DFT results

gaseous Mo(CO)5(CNMe), name: pentacarbonyl(methyl isocyanide)molybdenum by r²SCAN-D4//ωB97X-D3(BJ) → vertical ionisation energy (VIE) 7.91 eV
diamond cubic Si [#227], zinc at an interstitial site (Zn_i), neutral by hybrid DFT (HSE06) (remark: from a small supercell, whose images affect the defect strongly) → Zn self-force constant (same in all directions) 6.3 eV/Å²
t-Hf0.5Zr0.5O2 (P42/nmc) with 6.25% N on the anion sites and 3.12% compensating O vacancies (per O site), stress-free, one quasi-random Hf16Zr16O58N4 cell by r²SCAN+rVV10 (remark: this method missed its lab check) → E − E_Pca2_1 9.9 meV per formula unit
gaseous Hf(NMe2)3(OH)⁻, doublet, anion of: tris(dimethylamido)(hydroxo)hafnium by ωB97X-D3(BJ) (remark: more diffuse functions might bind the anion more; the ion is at best metastable) → min. Hf-N distance (centre to ligand) 2.089 Å, max. central atom-ligand distance d(Hf-N) 2.099 Å, Hf–O interatomic distance 2.011 Å, narrowest N–Hf–N angle 98 degrees, ∠(N–Hf–N)_max 110 degrees, N-Hf-O bond angle (min.) 98 degrees
the gas-phase dissociation InBr3(NCMe)⁺ → InBr2(NCMe)⁺ + Br, NCMe: acetonitrile by ωB97M-V//ωB97X-D3(BJ) (remark: not checked against measurements) → reaction energy for dissociation at 0 K 0.72 eV
amorphous In2O3, hydroxyl's O at interstitial H (charge +1) by LAK with a full core hole on r²SCAN geometries (remark: such values missed their lab check; a learned potential made the glass; some sites aren't minima in HSE06; some sites include a lasting rearrangement of the glass) → site-averaged O K-edge XANES centroid (16 sites, range 528–548 eV, broadening 1 eV, aligned to the experimental ZnO peak) 539.11 eV, lowest O K-edge XAS centroid among 16 sites (528–548 eV window, 1 eV broadening, aligned to the experimental peak of ZnO) 538.38 eV, normalized first moment of the O K-edge XAS over 528–548 eV (1 eV broadening, energy axis aligned to the experimental ZnO peak, highest of 16 sites) 539.88 eV, 1σ(E_centroid) for O K-edge XAS over 16 sites 0.35 eV, O K-edge XAS centroid (528–548 eV, 1 eV broadening, calibrated to the measured ZnO peak, averaged over the 4 O sites bonded to 2 In) 538.90 eV, O K-edge XAS centroid (528–548 eV, 1 eV broadening, calibrated to the measured ZnO peak, averaged over the 11 O sites bonded to 3 In) 539.18 eV
hydrogenated amorphous silicon carbonitride (SiCN:H) with 21% H (modelled as Si46N32C26H28), one NH3 molecule by rev-vdW-DF2 on r²SCAN+rVV10 geometries (remark: not checked against measurements; the glass is a bond-switching model; for the intact gas, which may also react with the glass; in some cells one of the path's saddles is unconfirmed, so the barrier may be too low, or a lower path may be missing, or counted from a lower form of the glass) → median permeation activation energy E_P (5 cells, maximum along the most favorable pathway through the glass, measured from the free gas) 2.02 eV, energy barrier for diffusion along the easiest path through the glass (highest point minus lowest-energy site, median of 5 supercells) 2.46 eV
an interstitial O2 molecule in amorphous In-Ga-Zn oxide (In:Ga:Zn = 1:4:1), at a site beside a void where it rests at charge 0 as a triplet O2 molecule, with O bonded to no metal, and O bonded to In at 2.62 Å, Fermi level at the conduction band minimum, against O2 gas by HSE06 (relaxed in HSE06) (remark: a learned potential made the glass; not checked against measurements, and a related check on crystals missed; without dispersion; one site in one model; includes a lasting rearrangement of the glass) → formation energy at charge 0 1.69 eV
α-quartz SiO2 [#154], arsenic-boron pair (AsSi–BSi), charge 0, C1 symmetry by HSE06 at r²SCAN's lattice (remark: the structure may be metastable in r2SCAN) → average distance between the defect B atom and 3 neighboring O atoms 1.423 Å
Ti(C5H5)Cl3(ad) + AlCl2(ad) → Ti(C5H5)Cl2(ad) + AlCl3(ad) on Al3Ti(110) (Al-terminated) by optB88-vdW//rev-vdW-DF2 (remark: this method puts whole depositions too far uphill) → ΔE_r (each adsorbed species calculated separately) -0.97 eV
Ni-doped stepped Ru(10-15) (one dopant atom on the Ru site 2.3 Å below the surface) by rev-vdW-DF2 (remark: this method missed its lab check on pure metals) → energy change on replacing one Ru with Ni (solid Ru and ferromagnetic solid Ni reservoirs) 0.29 eV, segregation energy relative to the equivalent site 3.9 Å below the surface (negative if this site is favored) -0.07 eV
interstitial H in amorphous InGaZnO4 of low density (5.24 g/cm³) by HISS (remark: a learned potential made the glass; not checked against measurements; some of its traps are shallow in r2SCAN, and may ionise in a larger cell) → standard deviation over samples of the +1/-1 transition level, between each charge's most stable site 0.20 eV
the gas-phase reaction Mo(thd)3 → Mo(thd)2 + thd, thd: 2,2,6,6-tetramethyl-3,5-heptanedionato by ωB97M-V//PBE0-D3(BJ) (remark: not checked against measurements) → ΔH_diss(298 K) of the bond 429.1 kJ/mol, G(products) − G(reactants) at 298 K and 1 bar 359 kJ/mol, G(products) − G(reactants) at 500 K and 1 bar 311 kJ/mol, G(products) − G(reactants) at 700 K and 1 bar 262 kJ/mol
wurtzite Al0.67Sc0.33N(0001) capacitor with short-circuited Pt(111) electrodes, 8 cation planes thick, ordered alloy with zigzag chains of the rarer cation, fcc Pt strained to fit the film, abrupt single-domain model, with 1/3 N added for each outermost cation at its top interface, polarized toward the top interface, planes counted from the interface that the polarization points away from by r²SCAN+rVV10 (remark: not checked against measurements) → out-of-plane component of the cation–anion relative polar displacement for cation layer 7 0.50 Å, out-of-plane component of the cation–anion relative polar displacement for cation layer 8 0.55 Å
step in which adsorbed CHCHCHCHCHCHCHCH and adsorbed O react to give adsorbed CHCHCHCHCHCHCCH and adsorbed OH on Cu(111) by RPBE//rev-vdW-DF2 → E_TS − E_IS, with the reactants adsorbed separately as the initial state 1.21 eV
bare Pt(111), reaction Mo(cht)(CO)3 → C10H7MoO3* + H* (by C-H scission; Mo(cht)(CO)3 = tricarbonyl(cycloheptatriene)molybdenum), 1.07 nm² cell, gas at 10 Pa by transition-state theory on rev-vdW-DF2//r²SCAN+rVV10 (remark: this method missed its lab check on sticking probabilities; a lower, reacted state exists; crowded by its periodic images; its electronic state is in doubt) → log10 of the reverse rate constant in s⁻¹ at 250 °C 7.3, log10 of the reaction probability per impingement at T = 250 °C 0.0
gaseous GeOI, name: iodooxogermanium by CCSD(T)//ωB97X-D3(BJ) (remark: not checked against measurements) → vertical ionisation energy (VIE) 9.53 eV, adiabatic ionisation potential (AIP) for forming the rearranged cation 8.15 eV, adiabatic electron affinity 3.59 eV
gaseous Ga(NHtBu)3 by PBE0-D3(BJ) → permanent dipole moment 0.85 D, HOMO energy level -6.16 eV, calculated frontier orbital energy gap 5.77 eV, zero-point vibrational correction 1086.3 kJ/mol, molar entropy under standard conditions of pressure, 298 K 640 J/(mol K), harmonic vibrational frequency of the most intense IR band 1259 cm-1
amorphous In-Ga-Zn oxide (In:Ga:Zn = 1:2:1), Zn atom (bonded to 4 O; to 5 O without the defect; 3.63 Å from the defect) at an O vacancy holding two H (charge +2; as one H on metal and a hydroxyl; the missing O was bonded to 1 In, 2 Ga and 1 Zn; nearest metals Ga at 1.7 Å, Ga at 2.2 Å, In at 2.4 Å, Zn at 2.5 Å and Zn at 3.6 Å) by LAK on r²SCAN geometries (remark: such values missed their lab check; a learned potential made the glass; the sign means little, as η is near 1) → C_Q(⁶⁷Zn) 31.9 MHz
AlN(0001) with 75% NH2 and 25% NH3 on the top-layer Al sites, surface N atom (bonded to 2 H, and to Si of the adsorbate; donating an H bond to N; 3.0 Å above the adsorbate-free surface's top heavy atom) beside reacted SiCl4 (split into Cl3H2NSi (with NH2 from the slab, with no bond to the surface) and Cl (on Al)), coverage 1.00 per nm² by r²SCAN ΔSCF on r²SCAN+rVV10 geometries (remark: its lab check passed, but had no case like this; the slab has an unscreened polarization field; the slab's own field lowers the top's lines by roughly 0.55 eV against the substrate's; other products may be lower) → N 1s core-level binding energy (CLBE, from the surface's pre-adsorption vacuum level, aligned to one measured peak) 403.05 eV, N 1s relative binding energy (substrate line set to zero) 2.35 eV, N 1s initial-state shift vs. the substrate line 0.98 eV
amorphous InGaZnO_x (In/Ga/Zn molar ratio 2/3/1), O atom (bonded to 1 In and 2 Ga at 1.79 to 2.11 Å), defect-free, quenched sample 2 by DFT (r2SCAN) (remark: such values missed their lab check; a learned potential made the glass; the sign means little, as η is near 1) → ¹⁷O C_Q -4.63 MHz, electric-field-gradient (EFG) asymmetry η 0.92
baddeleyite-type HfO2, hafnium-site silver (AgHf), net spin 1 μB at charge +2 and 0 μB at charge +1, in a metastable form at charge +1 by hybrid DFT (HSE06) (remark: the host itself traps this carrier about as well) → ε(2+/1+) − E_v 0.24 eV, E_c − ε(2+/1+) 5.48 eV
gas-phase reaction Co(CO)2(NO)(NH3) → Co(CO)2(NO) + NH3 by r²SCAN-D4//PBE0-D3(BJ) (remark: this method missed its lab check; the program warned about an electronic state) → ΔH_diss(298 K) of the bond 112.3 kJ/mol
substitutional tin (Sn_Ga) with additional fluorine near the a-Al2O3/a-InGaZnO4 heterointerface, 2.5 Å into the amorphous InGaZnO4 from interface 1 by DFT (r2SCAN) (remark: one site in one model; includes a wider rearrangement of the stack; not checked against measurements) → binding energy (positive if bound) relative to interstitial F 6.3 Å into the amorphous InGaZnO4, Fermi level at the VBM of amorphous InGaZnO4 -0.38 eV, binding energy (positive if bound) relative to interstitial F 6.3 Å into the amorphous InGaZnO4, Fermi level at mid-gap of amorphous InGaZnO4 0.40 eV, fluorine binding energy with respect to interstitial F 6.3 Å into amorphous InGaZnO4 (positive = bound), Fermi level at the conduction-band minimum of amorphous InGaZnO4 0.40 eV
SiH3 on the CH2CHCH2-modified CoSi2(111) slab (silicon termination, initial CH2CHCH2 surface density 6.3 per nm²), 1.12 nm² cell by r²SCAN+rVV10//rev-vdW-DF2 (remark: the same calculation in rev-vdW-DF2 missed its lab check on clean surfaces; the surface itself rearranges; the layer rearranges into a higher form than its reference, and a lower one may exist; the search may have missed a lower arrangement of the layer) → formation energy referenced to gas-phase SiH4 and H2 0.34 eV, change in adsorbate binding energy from the clean surface (positive = weakened, negative = strengthened) 1.36 eV
α-Si3N4 [P31c], Ir on Si's site, on the 6c site with 4 N neighbours at a mean 1.74 Å by DFT (r2SCAN) (remark: the spin is unsure) → unpaired electron count at charge -5 0.0, Ir site-projected magnetic moment inside the PAW augmentation sphere, defect charge +2 0.21 μB, Ir site-projected magnetic moment inside the PAW augmentation sphere, defect charge 0 0.55 μB, Ir site-projected magnetic moment inside the PAW augmentation sphere, defect charge -2 0.55 μB, Ir site-projected magnetic moment inside the PAW augmentation sphere, defect charge -4 0.58 μB
amorphous InGaZnO_x (In/Ga/Zn molar ratio 3/1/1), O atom (bonded to 2 In and 1 Ga at 1.87 to 2.17 Å), defect-free, quenched sample 3 by DFT (r2SCAN) (remark: such values missed their lab check; a learned potential made the glass) → ¹⁷O C_Q 4.87 MHz, electric-field-gradient (EFG) asymmetry η 0.39
gas-phase dissociative ionization e⁻ + TaCl4(OMe) → TaCl4 + OCH3⁺ (rearranged) + 2 e⁻ by ωB97M-V//ωB97X-D3(BJ) (remark: not checked against measurements) → E_th (thermochemical, 0 K) 11.11 eV
YRhB4 [#55], r2SCAN structure, axes c < a < b by DFT (PBEsol) → ballistic-limit conductance per cross-sectional area, current crossing the (001) plane 0.260 ×10¹⁵ S/m², ballistic-limit conductance per cross-sectional area, current crossing the (100) plane 0.326 ×10¹⁵ S/m², ballistic-limit conductance per cross-sectional area, current crossing the (010) plane 0.355 ×10¹⁵ S/m², ballistic-limit conductance per cross-sectional area, current crossing the (110) plane 0.339 ×10¹⁵ S/m², ballistic-limit conductance per cross-sectional area, current crossing the (101) plane 0.282 ×10¹⁵ S/m², ballistic-limit conductance per cross-sectional area, current crossing the (011) plane 0.272 ×10¹⁵ S/m²
gas-phase dissociation BBr3(OMe2)⁻ (in loosely held pieces) → BBr2(OMe2) + Br⁻ by ωB97M-V//ωB97X-D3(BJ) (remark: not checked against measurements) → reaction energy for dissociation at 0 K 2.87 eV
cubic In2O3 (Ia-3) doped with 1.9×10²¹ cm⁻³ H (4.17% of the O sites), periodic array of neutral dopants, at the undoped r2SCAN lattice, no spin-orbit coupling by DFT (r2SCAN) (remark: the same calculation in HSE06 missed its lab check; the Fermi level is uncertain) → Fermi level position above the VBM 3.338 eV, increase in the optical gap ΔE_g,opt 1.716 eV
polar orthorhombic (Pca21) ZrO2 with Sr on 3.12% of the cation sites and compensating vacancies on 1.56% of the O sites, (111) film at -3% biaxial strain, one quasi-random Zr31SrO63 cell, single domain, axis 1 the long one and 3 along the polarization as counted from fluorite by DFT-LDA (remark: not checked against measurements) → elastic modulus C44 85 GPa, elastic modulus C55 93 GPa, elastic modulus C66 122 GPa